Computed values

Rb3Ag3P2 (space group R-3m) by strained cells' levels (r2SCAN, without spin-orbit coupling) → hole deformation potential 1.4 eV
Mo3Zn2N (space group P4132) by Boltzmann equation in r2SCAN (remark: without scattering by electrons; metallic, and in good metals electrons carry most of the heat; the lattice part leaves out scattering by electrons, so may be too high) → lattice thermal conductivity anisotropy ratio κ_max/κ_min at 300 K (BTE, r2SCAN) 1.00, worst-direction phonon thermal conductivity kph at 300 K (Boltzmann transport, r2SCAN) 3.55 W/(m·K), avg. lattice thermal conductivity (LTC) at 300 K with the r2SCAN meta-GGA 3.55 W/(m·K)
Sc3FeAl3Ge2 (space group P-62m) by DFT (r2SCAN) → elastic shear modulus 83 GPa, Young's modulus of elasticity 197 GPa
Bi2AlSe4Br (space group C2/m) by Boltzmann equation in r2SCAN+rVV10 → off-diagonal share of the lattice thermal conductivity at 300 K from r2SCAN Boltzmann transport 8.00 %, lattice thermal conductivity anisotropy ratio κ_max/κ_min at 300 K (BTE, r2SCAN) 4.82, worst-direction phonon thermal conductivity kph at 300 K (Boltzmann transport, r2SCAN) 0.46 W/(m·K), average relative linewidth ⟨Γ/ω⟩ at 300 K from the r2SCAN phonon Boltzmann equation 3.30 %, average lattice thermal conductivity at 300 K from the Boltzmann transport equation with r2SCAN 1.35 W/(m·K)